compound, symmetry, method, result
B4EuRu4, P42/nmc, PBE, net magnetization 0.0 μ_B/atom
AsCuMn, Amm2, r2SCAN, average volume per atom 17 Å^3/atom